DFT results

## gaseous GaCl(NMe2), name: chloro(dimethylamido)gallium
ωB97M-V//ωB97X-D3(BJ) results
Ga 4s share of the extra electron's orbital in the relaxed anion: 43 %
Ga 4p share of the extra electron's orbital in the relaxed anion: 24 %
Cl 3p share of the extra electron's orbital in the relaxed anion: 14 %
N 2p share of the extra electron's orbital in the relaxed anion: 8 %
root-mean-square radius of the extra electron's orbital in the relaxed anion: 2.0 Å

## bare (100) face of Si with tilted dimers in p(2×2) periodicity, one impact of a neutral 50 eV Ar atom, incident at 75° from the normal, on a line that passes 1.56 Å from Si at the top and 1.55 Å from Si 0.7 Å below the top, slab at 0 K, depths below the host's highest atom, negative above it
r²SCAN molecular dynamics results
remark: one trajectory, not a mean
distance from the projectile to its nearest atom (at 25.9 fs): 2.85 Å
distance from the projectile to its nearest atom (at 30.1 fs): 2.34 Å
distance from the projectile to its nearest atom (at 38.8 fs): 1.79 Å
distance from the projectile to its nearest atom (at 52 fs): 2.85 Å
distance from the projectile to its nearest atom (at 79.2 fs): 2.75 Å
distance from the projectile to its nearest atom (at 106.1 fs): 3.30 Å

## Mo in place of one Rh atom in the top plane of the Rh(110) surface
RPBE on rescaled rev-vdW-DF2 geometries results
remark: the same calculation in rev-vdW-DF2 missed its lab check on pure metals
substitution energy (Mo taken from solid Mo, Rh returned to solid Rh): -0.45 eV
segregation energy (from the like site 5.2 Å deep, negative if this site is favored): 0.53 eV

## aluminum(III) oxide (Al₂O₃) (R3̄c, #167), corundum-type structure, in biaxial tension in (10-10), equal strains in the plane, free along its normal
RPBE results
remark: past the first instability in r2SCAN
mean in-plane true stress (at 8.5% biaxial strain): 26.3 GPa
mean in-plane true stress (at 9% biaxial strain): 26.4 GPa

## aqueous conversion of [Ga(C2H3N3)(OH)(H2O)4]²⁺ (octahedral, singlet, ligand bound by 1 ring N, protonated at ring N) to [Ga(C2H3N3)(OH)(H2O)3]²⁺ (trigonal bipyramidal, singlet, ligand bound by 1 ring N, protonated at ring N), balanced by liquid water; ligand, in any protonation state: 1,2,3-triazole
LC-ωPBE-D3(BJ)/SMD//B3LYP-D4 with no outer waters results
remark: not checked against measurements
standard Gibbs energy change at 25 °C: 11.1 kJ/mol

## SiMeCl3 adsorbed on bare C54-TiSi2(001), coverage 0.64 per nm², intact
optB88-vdW results
remark: the thin slab distorts; the surface is metastable, as it has a lower form; at best metastable, as a reacted form is lower in r2SCAN+rVV10
shortest bond from adsorbate Cl to surface Ti: 2.79 Å

## conversion of aqueous [Cu(H₂O)₆]²⁺ to [Cu(C₆H₄NO₂)(H₂O)₄]⁺ with uptake of one C₆H₄NO₂⁻ and loss of 2 H₂O, ligand, in any protonation state: picolinate
r²SCAN-D4/SMD//B3LYP-D4 with no outer waters results
remark: the same calculation in ωB97M-V/SMD missed its lab check; the method's mean absolute error on like measurements is 8.8 log units
log10 of the binding constant at 25 °C: 18.9

## F_O defect in a-In-Ga-Zn-O with a cation ratio of In:Ga:Zn = 1:4:1, at an O site originally bonded to Ga at 1.88 Å, Ga at 1.89 Å, Ga at 2.00 Å, Fermi level at the conduction band minimum, against ½F2 and ½O2
DD-PBE0 results
remark: a learned potential made the glass; not checked against measurements; one site in one model; may include the glass's own relaxation; the ion has left its site, so it's more like an interstitial near a neutral vacancy; includes a lasting rearrangement of the glass
formation energy (charge -1): 0.06 eV

## α-quartz silicon(IV) oxide, B(Si)–N(O) complex, charge -1, spin 1/2, about C1 symmetry, nucleus: O with 1 B at 1.47 Å and 1 Si at 1.58 Å, 2.43 Å from the atom with the most spin
r²SCAN on HSE06 geometries results
remark: in a test radical the isotropic part was over 25% off the all-electron value
isotropic ¹⁷O hyperfine coupling a: -3.95 MHz
axial ¹⁷O hyperfine coupling b (A∥ = a + 2b): -4.98 MHz

## TiO₂ in the rutile structure with Zr occupying 5 of the Ti sites in 8 formula units, one quasi-random cell, stress-free, space group Imm2, the ideal rutile cell's axes a ≤ b
PBEsol on r²SCAN+rVV10 geometries results
remark: not checked against measurements
mean Born effective charge of O along a: -2.80 e
mean Born effective charge of O along b: -2.80 e
mean Born effective charge of O along c: -3.38 e

## InGaZnO4 (R3m) with Lu on 6.25% of the Zn sites (7.7×10²⁰ cm⁻³), crystal with Ga and Zn in separate layers, periodic array of neutral dopants, at the undoped r2SCAN lattice, no spin-orbit coupling
r²SCAN results
remark: the same calculation in HSE06 missed its lab check
computed change in the band gap on doping (between the host-like band edges): 0.071 eV

## amorphous InGaZnO4 (cooled at 3 K/ps), O atom (bonded to 1 In, 1 Ga and 1 Zn; 3.20 Å from the defect) at interstitial H (charge -1; as a hydroxyl; nearest metals In at 2.3 Å, Ga at 2.5 Å, In at 2.5 Å, Ga at 2.8 Å and Zn at 3.0 Å)
HSE06 on r²SCAN geometries results
remark: such values missed their lab check; a learned potential made the glass; metals trap two of the electrons, and in HSE06 such forms are almost never as stable as charge +1
quadrupole coupling C_Q of ¹⁷O: 5.80 MHz

## gaseous GaMe3(NCMe), name: (acetonitrile)trimethylgallium
r²SCAN-D4//ωB97X-D3(BJ) results
remark: not checked against measurements
vertical ionization energy: 8.18 eV
adiabatic ionization energy: 7.29 eV
adiabatic electron affinity: 0.36 eV
anion vertical detachment energy: 1.76 eV

## reaction H₂O + SiH₂(OH)(SiH₂SiH₃) → SiH₂(OH)₂ + Si₂H₆ in aqueous solution, undissociated molecules at 1 mol/L in pure water, no explicit solvent
ωB97M-V/C-PCM//B3LYP-D4 results
remark: checked against only a few measurements
Gibbs energy of reaction at 25 °C: -119.5 kJ/mol

## reaction Si(SiH₃)Cl⁺(g) → SiCl⁺(g) + SiH₃(g)
ωB97M-V//ωB97X-D3(BJ) results
remark: not checked against measurements
dissociation energy at 0 K: 1.46 eV

## aqueous-phase oxidation by the HO₂⁻ anion of the Si–H bond in SiGeSn modeled as a Si(SiH₃)(SnH₃)(OH)–H cluster, 3 further explicit waters, etchant at 1 mol/L, multistep oxidation
r²SCAN-D4/SMD//B3LYP-D4 results
remark: this method missed its lab check
Gibbs energy barrier at 25 °C (largest rise from the reactants or any minimum reached first): 35.9 kJ/mol
log10 of the Eyring rate per bond in s⁻¹ (25 °C, 1 mol/L of etchant): 6.5

## reaction N2H4* → 2 NH2* on Mo/N-terminated β-Mo2N(001)
RPBE//rev-vdW-DF2 results
remark: not checked against measurements
reaction energy (each species adsorbed separately): -2.16 eV

## wurtzite cadmium monosulfide (P6₃mc, #186), Mo(Cd)
DD-RSH-CAM results
remark: less sure for a partly filled d or f shell
transition level above valence band (+2/+1): 1.53 eV
transition level below conduction band (+2/+1): 1.28 eV
transition level above valence band (+1/0): 2.19 eV
transition level below conduction band (+1/0): 0.62 eV

## dipalladium silicide (Pd₂Si) (P6̄2m, #189), interstitial nitrogen (Nᵢ) diffusion, at the highest saddle for diffusion along [001], N next to 1 Si and 2 Pd, host Si displaced off the lattice sites
r²SCAN results
shortest N-Si distance: 1.66 Å
shortest N-Pd distance: 2.12 Å
distance of N from the nearest ideal Si site (a vacated one): 1.12 Å

## bare β-Ga2O3(010), top Ga atom (originally bonded to 3 O) carrying 3 Cl and 1 NH3 (the surface has 3 H on its O atoms), 1.37 nm² cell
r²SCAN+rVV10 results
remark: a state may be metastable; the surface is metastable, as it has a lower form
Bader charge of the Ga atom: 1.78 e
total Bader charge of the ligands: -1.69 e
outward displacement of the Ga atom: 2.07 Å
length of the Ga atom's shortest bond to the surface: 1.82 Å
number of the Ga atom's remaining bonds to the surface: 1

## amorphous HfO₂ with 6.7 OH/nm², reaction OH* + PhSH → SPh* + H2O (PhSH = benzenethiol), 1.19 nm² cell, gas at 10 Pa
transition-state theory on optB88-vdW//r²SCAN+rVV10 results
remark: r2SCAN+rVV10 missed its lab check on sticking probabilities; an approximate top, which may be no true saddle; one patch of a glass that a learned potential made; the product can fall back, so it assumes a further step that takes 1 s; with estimated vibrations
log10 of the net rate per site in s⁻¹, ignoring competing reactions (150 °C): -3.6
log10 of the net rate per site in s⁻¹, ignoring competing reactions (250 °C): -4.8
log10 of the net rate per site in s⁻¹, ignoring competing reactions (350 °C): -3.7
log10 of the net rate per site in s⁻¹, ignoring competing reactions (450 °C): -2.8

## the reaction CCHCHCC* → CHCHC* + C2* on Ru(10-15)
harmonic transition-state theory on RPBE//rev-vdW-DF2 results
log10 of the forward rate constant in s⁻¹ (200 °C): 3.4
log10 of the forward rate constant in s⁻¹ (300 °C): 5.1
log10 of the forward rate constant in s⁻¹ (400 °C): 6.4
log10 of the backward rate constant in s⁻¹ (300 °C, per site at unit coverages): 2.1

## gas-phase reaction Mg(iBu)Cl → MgCl + iBu
a collision-limit estimate on ωB97M-V//PBE0-D3(BJ) results
remark: not checked against measurements
log10 of an upper bound on the high-pressure rate constant in s⁻¹ (200 °C): -10.0
log10 of an upper bound on the high-pressure rate constant in s⁻¹ (300 °C): -5.0
log10 of an upper bound on the high-pressure rate constant in s⁻¹ (400 °C): -1.4

## vapor-phase conversion of PtCl₂(CO)₂ into PtH(NH₂)Cl₂(CO)₂ via NH₃ oxidative addition
ωB97X-D3(BJ) results
N-H distance (broken bond, in the product): 2.49 Å
N-H Mayer bond order (broken bond, in the product): 0.03
Pt-N distance (new bond in the product): 2.00 Å
Pt-N Mayer bond order (new bond in the product): 0.89
Pt-H distance (new bond in the product): 1.53 Å
Pt-H Mayer bond order (new bond in the product): 0.86

## the reaction CHOH* → HCO* + H* on Ni-terminated δ-Ni2Si(100) (axes b < a < c)
r²SCAN+rVV10//rev-vdW-DF2 results
remark: not checked against measurements
reaction energy (each species adsorbed separately): -0.56 eV

## the gas-phase reaction VO(OiPr)3 + NH3 → VO(NH2)(OiPr)2 + iPrOH
ωB97M-V//PBE0-D3(BJ) results
remark: not checked against measurements; the barrier from the reactants' complex may be much higher
activation enthalpy at 298 K (one step, from separated reactants): 80.4 kJ/mol
Gibbs energy of activation at 298 K and 1 bar (one step, from separated reactants): 123 kJ/mol
Gibbs energy of activation at 500 K and 1 bar (one step, from separated reactants): 153 kJ/mol
Gibbs energy of activation at 700 K and 1 bar (one step, from separated reactants): 181 kJ/mol

## nickel monoaluminide (NiAl) (Pm3̄m, #221), in hydrostatic tension
PBEsol results
remark: not checked against measurements; in r2SCAN an instability sets in before the peak
ideal hydrostatic tensile strength (first peak of the true stress): 28.4 GPa
engineering mean linear strain at the peak stress: 16 %

## H loss from SiH₂Cl₂* to give SiHCl₂* and H* on the Si-terminated (111) facet of CoSi₂ already carrying 16.1 Si adatoms per nm², 1.12 nm² cell
harmonic transition-state theory on rev-vdW-DF2 results
remark: this method missed its lab check on clean surfaces' barriers
log10 of the forward rate constant in s⁻¹ (200 °C): 6.6
log10 of the forward rate constant in s⁻¹ (300 °C): 7.6
log10 of the forward rate constant in s⁻¹ (400 °C): 8.3
log10 of the backward rate constant in s⁻¹ (300 °C, per site at unit coverages): 1.1
log10 of the reaction probability per collision from the gas (300 °C): -5.5

## clean (110) facet of W, reaction [C2H5S]* + Mo(CO)6 → [C2H5S]Mo(CO)5* + CO at a full inhibitor layer of ethanethiol (bound by EtSH → C2H5S* + ½ H2; 6.1 per nm²), 1.48 nm² cell, gas at 10 Pa
transition-state theory on r²SCAN+rVV10 results
remark: not checked against measurements; from a constrained structure, not a true saddle; the final products' energy is unknown; with estimated vibrations
log10 of the net rate per site in s⁻¹, ignoring competing reactions (150 °C): -51.4
log10 of the net rate per site in s⁻¹, ignoring competing reactions (250 °C): -42.1
log10 of the net rate per site in s⁻¹, ignoring competing reactions (350 °C): -35.7

## Pt₅AgSi (P4/mmm, #123)
LAK results
remark: not checked against measurements
Fermi surface area summed over both spins: 35.9 Å⁻²
mean Fermi velocity: 6.34 ×10⁵ m/s
density of states at the Fermi level: 0.686 states/(eV atom)

## aqueous Si-N acid hydrolysis of Si(OH)₃-NHSiH₃ (SiN cluster model) with H₃O⁺, 3 further explicit waters, etchant at 1 mol/L, an alternative to the lowest path found, associative path
r²SCAN-D4/SMD//B3LYP-D4 results
remark: this method missed its lab check; ωB97M-V's Si-N barriers are far below those from measured etch rates
Gibbs energy barrier at 25 °C (largest rise from the reactants or any minimum reached first): 38.5 kJ/mol

## hafnium zirconate (HfZrO₄) (Pc, #7), Inᵢ, an ordered alloy, in the lowest form on its migration path
PBEsol results
remark: a rival form or path lies close; not checked against measurements
lowest principal value of the elastic dipole (positive if it expands the crystal) (charge +1, Fermi level at the valence band top): 18.3 eV
middle principal value of the elastic dipole (positive if it expands the crystal) (charge +1, Fermi level at the valence band top): 27.0 eV
highest principal value of the elastic dipole (positive if it expands the crystal) (charge +1, Fermi level at the valence band top): 31.4 eV